Within DFT (r2SCAN), Sr8ZnIn2 (C2/m) is found to have a shear modulus of elasticity of 11.9 GPa, a tensile modulus of 29.4 GPa, a Poisson's coefficient ν of 0.24, a mass density of 3.69 g/cm^3, a bulk modulus of 18.0 GPa and an A^U of 0.73.
EuAt2·2H2O (C2/c) was studied in DFT (r2SCAN), where its volume magnetization μ0M equals 0.50 T.
Within r2SCAN+U, MnSn2SbO8 (Cmmm) is found to have an energy above hull (E_hull) of 18 meV per atom, a mass density of 6.52 g/cm^3 and a formation energy with SOC of -1.873 eV atom⁻¹.
Within DFT (r2SCAN), HfNbCN (R3m) is found to have a worst-axis resistivity scaling figure of merit ρ0 × λ of 14.9 ×10⁻¹⁶ Ω m².
Within r2SCAN+rVV10, K3LiNp2Te6 (C2/m) is found to have a volume per atom of 35 Å³ per atom.
Ca3MgGa (Cmcm) was studied in DFT (r2SCAN), where its occupation n_4s per Ga atom equals 1.7, its barycentre of the filled part of the Ga 4s band referenced to the Fermi energy equals -5.66 eV, its occupation n_4p per Ga atom equals 3.6 and its barycentre of the filled part of the Ga 4p band referenced to the Fermi energy equals -1.23 eV.
Within r2SCAN+rVV10, NaTcBr5 (C2/c) is found to have an avg. Bader vol. (Na) of 10.7 Å^3, an avg. Bader vol. (Tc) of 14.0 Å^3 and an avg. Bader vol. (Br) of 35.0 Å^3.
tantalum oxide trifluoride (Cmcm) was studied in r2SCAN+rVV10, where its B/G ratio equals 1.40, its speed of sound (longitudinal) equals 4.78 km s⁻¹, its shear sound velocity equals 2.89 km s⁻¹, its Debye velocity equals 3.19 km s⁻¹, its Debye temperature TD equals 407 K and its minimum phonon thermal conductivity equals 1.1 W/(m K).
Within DFT (r2SCAN), Ra(OH)Br (Pnma) is found to have a Bader partial charge averaged over Ra sites of 1.64 e, a Bader partial charge averaged over O sites of -1.35 e, a Bader partial charge averaged over H sites of 0.52 e and a Bader partial charge averaged over Br sites of -0.82 e.
Zn4Ga5Al2 (Immm) was studied in DFT (r2SCAN), where its imaginary part of the interband dielectric function at 0.5 eV equals 228, its imaginary part of the interband dielectric function at 0.75 eV equals 133, its imaginary part of the interband dielectric function at 1 eV equals 88, its imaginary part of the interband dielectric function at 1.25 eV equals 86, its imaginary part of the interband dielectric function at 1.5 eV equals 58 and its imaginary part of the interband dielectric function at 2 eV equals 34.
Within DFT (r2SCAN), TiRh3Zn2 (P4/mmm) is found to have a λ at the reflectance dip of 520 nm and a reflectivity at the bottom of the spectral dip of 47 %.
YAuSb2 (P4/nmm) was studied in DFT (r2SCAN), where its imaginary part of the interband dielectric function at 0.5 eV equals 32, its imaginary part of the interband dielectric function at 0.75 eV equals 23, its imaginary part of the interband dielectric function at 1 eV equals 18, its imaginary part of the interband dielectric function at 1.25 eV equals 20, its imaginary part of the interband dielectric function at 1.5 eV equals 24 and its imaginary part of the interband dielectric function at 2 eV equals 24.
Within r2SCAN+U, ZnMnF6 (P-31c) is found to have a mean local plus induced spin moment per Mn atom of 3 μB.
Within DFT (r2SCAN), K5TaO5 (C2/c) is found to have an energy offset between the first and second valence bands of 0.00 eV.
V2CoRh9 (P4/mmm) was studied in DFT (r2SCAN), where its volume per atom equals 13 Å³ per atom.
Within r2SCAN shifted to the HSE06 gap, RbLiF3 (P21/c) is found to have a refractive index extrapolated to infinite wavelength of 1.86, a high-frequency dielectric constant of 3.47, a real refractive index (589 nm) of 2.28, a long-wavelength birefringence of 0.881, a Δn at 589 nm of 1.563 and a direct-transition absorption onset at α = 1 × 10⁴ cm⁻¹ of 2.69 eV.
Within r2SCAN+rVV10, Ba2AlSbAs (P21/m) is found to have a worst-axis resistivity scaling figure of merit ρ0 × λ of 223 ×10⁻¹⁶ Ω m².
Within DFT (r2SCAN), Ti5Fe4Zn (P4/mmm) is found to have a C11 of 288 GPa, a C12 of 72.0 GPa, a C13 of 91.8 GPa, a C33 of 260 GPa, a C44 of 83.6 GPa and a C66 of 80.9 GPa.
Within r2SCAN+rVV10, TlUSe2Cl (P21/m) is found to have a separation of the two highest valence bands in the VBM spin channel of 0.01 eV.
Within DFT (r2SCAN), AcCuSbH (P3m1) is found to have an electron band mass of 0.21 mₑ.
Within DFT (r2SCAN), ZrTi2Pd4Sb4 (I-42m) is found to have a conduction-band effective mass parallel to the ab plane of 2.9 mₑ and an effective mass of electrons along the crystallographic c axis of 0.84 mₑ.
Mg2Ru5GaB2 (Pmc21) was studied in DFT (r2SCAN) (remark: metallic, and in good metals electrons carry most of the heat), where its B/G ratio equals 2.40, its speed of sound (longitudinal) equals 6.08 km s⁻¹, its shear sound velocity equals 3.15 km s⁻¹, its Debye velocity equals 3.52 km s⁻¹, its Debye temperature TD equals 448 K and its minimum phonon thermal conductivity equals 1.3 W/(m K).
TlPdInCl6 (P312) was studied in r2SCAN+rVV10, where its unsigned on-site spin magnetic moment (Pd, w/ SOC) equals 1.23 μB.
AgFe(CO3)2 (R-3) was studied in r2SCAN+U, where its Bader partial charge averaged over Ag sites equals 0.79 e, its Bader partial charge averaged over Fe sites equals 2.02 e, its Bader partial charge averaged over C sites equals 2.39 e and its Bader partial charge averaged over O sites equals -1.26 e.